DFT results

Bi2Te3 (space group R-3m), sheet, 2 layers / HSE03 / electron affinity 4.38 eV [measured: Bi2Te3 (R-3m): electron affinity 5.2 eV]
(11-20)-oriented In2GaAl2P5 surface (space group R3m), 6.0 Å thick layer / GGA-PBEsol / electron affinity 4.87 eV
(100)-oriented Si2CN4 surface (space group Aea2), 5.5 Å thick layer / GGA-PBEsol / electron affinity 2.89 eV
ZrO2 (space group P42/nmc), (100) surface, 7.2 Å film / revTPSS / electron affinity 2.24 eV [measured: ZrO2 (phase not stated): electron affinity 2.4 eV]
(11-20)-oriented GaAlO3 surface (space group R3c), 7.4 Å thick layer / GGA-PBE / electron affinity 4.89 eV
SnSSe (space group C2/m), isolated sheet, layer number N = 1 / PBEsol+D3(BJ) / electron affinity 5.24 eV
(11-20)-oriented ordered Ge0.25Si0.75 surface (space group R3m), 7.8-Å-thick slab passivated with hydrogen / HSE / electron affinity 3.23 eV
(10-10)-oriented alpha-LiIO3 surface, 18.7 Å thick layer / WC / electron affinity 3.36 eV
(11-20)-oriented NaLaOSe surface (space group R3m), 12.0 Å thick layer / PBE+D3 / electron affinity 1.84 eV
(010)-oriented Al5InAs6 surface (space group Cm), 6.1 Å thick layer / GGA-PBEsol / electron affinity 5.07 eV
ZnSiN2 (space group R3m), (11-20) surface, 4.5 Å film / PBE+D3(BJ) / electron affinity 4.49 eV
Ga3As2Sb (space group P3m1), (11-20) surface, 6.2 Å film / GGA-PBEsol / electron affinity 4.78 eV